Computed values

Compound; Space group; Case; Theory; Remark; Result
GeHfO4; P-6m2, hexagonal; -; HSE06@PBE; -; computed band gap 6.17 eV
Zn2STe; R3m, rhombohedral; -; DFT (PBE); -; "shear modulus (Hill average) 25.38 GPa; Young's modulus (Hill average) 65.58 GPa; elastic constant C11 90.05 GPa; elastic constant C12 34.07 GPa; elastic constant C13 30.41 GPa"
MnCoNi6; Pmm2, orthorhombic; -; DFT (PBE); -; volume 11.2 Å³ per atom
Fe2Co3Ni3; P-4m2, tetragonal; biaxially strained by +0.5% in the (001) plane; MEAM (force field); -; volume 11.3 Å³ per atom
GeSb2Se4; -; sheet; HSEsol; doubtful; electron affinity 5.61 eV
InAlSb2; P-4m2, tetragonal; under 8 GPa; MACE-MPA-0+D3(BJ) (machine-learned potential); -; volume 28.2 Å³ per atom
Zr5AgSn3; P63/mcm; -; r2SCAN meta-GGA; -; "density 7.802 g/cm³; mean distance to the nearest neighbour 2.931 Å; lattice constant a 8.732 Å; lattice constant c 5.931 Å; mean distance from the Ag site to its 8 nearest neighbours 2.911 Å"
Ti2CoAl; P4/mmm, tetragonal; -; BLYP; doubtful: it includes the strain energy of another functional's geometry; formation energy -0.29 eV per atom